First-principles data

B2GP-PLYP-D3(BJ)//ωB97X-D3(BJ) run on gas-phase ion-pair formation e⁻ + NHMe → CH2=NH⁺ + H⁻ + e⁻, parent molecule: methylaminyl radical (remark: not checked against measurements) finished: thermochemical threshold energy at 0 K = 10.61 eV
B2GP-PLYP-D3(BJ)//ωB97X-D3(BJ) run on gaseous HC3N, name: cyanoacetylene (remark: not checked against measurements) finished: anion vertical detachment energy = 1.06 eV
HSE06 on r2SCAN geometries run on a-InGaZnO₄ at a low density of 5.53 g/cm³, In atom (neighbours O at 2.08, 2.09, 2.12, 2.16 and 2.18 Å; nearest metal Zn at 2.94 Å; 5.31 Å from the defect) at an O vacancy (charge +1; the missing O was bonded to 3 In and 1 Zn; nearest metals In at 1.9 Å, Zn at 2.2 Å, In at 2.5 Å, In at 2.8 Å and In at 2.9 Å) (remark: not checked against measurements; a learned potential made the glass; this method's Ga and In couplings were 30 to 70% too small in two measured radicals; the isotropic part lacks core polarization; this form is never the stable one in HSE06) finished: isotropic ¹¹⁵In hyperfine coupling = 142 MHz, principal ¹¹⁵In hyperfine value (smallest in size) = 138 MHz, principal ¹¹⁵In hyperfine value (middle in size) = 138 MHz, principal ¹¹⁵In hyperfine value (largest in size) = 150 MHz
HSE06 on r2SCAN geometries run on amorphous In-Ga-Zn-O (In:Ga:Zn = 4:1:1), O atom (bonded to 2 In and 2 Ga; 3.27 Å from the defect) at an O vacancy (charge 0; the missing O was bonded to 2 In and 2 Ga; nearest metals Ga at 1.5 Å, Ga at 1.7 Å, In at 2.3 Å, In at 2.4 Å and Ga at 3.4 Å) (remark: such values missed their lab check; a learned potential made the glass; the structure isn't a minimum in HSE06) finished: quadrupole coupling C_Q of ¹⁷O = 4.50 MHz
PBEsol on HSE06 geometries run on α-quartz SiO₂ (P3₂21), boron-germanium pair (B(Si)–Ge(Si)), charge 0, spin 1/2, about C1 symmetry, nucleus: Ge with 4 O at 1.72 to 1.77 Å, part of the defect, 1.77 Å from the atom with the most spin finished: quadrupole coupling eQVzz/h of ⁷³Ge = -9.20 MHz, net spin on the atom (in its Voronoi cell) = -0.007 electrons
r2SCAN+rVV10//rev-vdW-DF2 run on the reaction Ta(NH2)I* → Ta(NH)I* + H* on N-terminated ε-TaN(10-11) (remark: this method puts whole depositions too far uphill) finished: reaction energy (each species adsorbed separately) = -1.10 eV
rev-vdW-DF2 run on H-terminated Si₀.₅Ge₀.₅(100)-(2×1) (one H per dimer atom), band of the Ge-H stretch of GeH bonded to Ge and two Si (one mode per cell) at the reacting site after the step Si-H* + HfCl4 → Si-HfCl3* + HCl, lateral cell size 1.2 nm² (remark: one random arrangement of the alloy; the product may have lower forms) finished: harmonic wavenumber = 1998 cm-1
PBE0-D3(BJ) run on gas-phase reaction Ru(cod)(CO)3 → Ru(CO)3 + cod, cod: 1,5-cyclooctadiene (remark: not checked against measurements) finished: bond dissociation enthalpy at 298 K = 241.9 kJ/mol, reaction entropy at 298 K and 1 bar = 202 J/(mol K)
RPBE at r2SCAN's lattice run on monoclinic HfO₂, silicon-hydrogen pair (Si(Hf)–Hᵢ), charge +1, C1 symmetry, local vibrational mode: the 3rd highest of 6, mainly a stretch of O-Si (remark: its lab check passed, but had no case like this) finished: harmonic wavenumber = 918 cm-1
HISS run on diamond cubic Si (Fd-3m), As on Si's site next to C on Si's site, net spin 0 μB at charge +1 and 1 μB at charge 0 (remark: the pair isn't bound at some charges; this method missed its lab check) finished: transition level above valence band (+1/0) = 0.77 eV, transition level below conduction band (+1/0) = 0.65 eV
PBEsol ΔSCF on r2SCAN+rVV10 geometries run on hydroxylated monoclinic ZrO2(-111), with 4.5 bridging OH per nm², surface Zr atom (bonded to 6 O, and to O of the adsorbate; 1.7 Å below the adsorbate-free surface's top heavy atom) beside intact adsorbed iPrOH, coverage 0.75 per nm² (remark: its lab check passed, but had no case like this; a bond of the surface opens; less sure for a transition metal in a compound) finished: core-level Zr 3d5/2 binding-energy shift (relative to the substrate's own line) = 0.05 eV
r2SCAN+rVV10 run on AlCl₃ on fluorinated wurtzite ZnO(10-10), surface F density 11.9 × 10¹⁴ cm⁻², non-dissociative adsorption, θ = 0.75 nm⁻² (remark: the surface is metastable, as it has a lower form; at best metastable, as a reacted form is lower in r2SCAN+rVV10; a bond of the surface opens) finished: shortest bond from adsorbate Cl to surface Zn = 2.45 Å, shortest bond from adsorbate Al to surface O = 1.74 Å, largest change in Al-Cl bond length on adsorption = 0.188 Å